Calculated properties

crystal; symmetry; system; theory; remark; isotropic ⁶⁹Ga hyperfine coupling a [MHz]; axial ⁶⁹Ga hyperfine coupling b (A∥ = a + 2b) [MHz]
zinc-blende GaAs; F-43m; vacancy of Ga, charge -1, spin 1, about C3v symmetry, nucleus: Ga with 4 As at 2.44 to 2.47 Å, 2.44 Å from the atom with the most spin, mean of 3 alike; PBEsol on HSE06 geometries; "probably depends on the cell's size; the isotropic part lacks core polarization"; -7.17; 1.00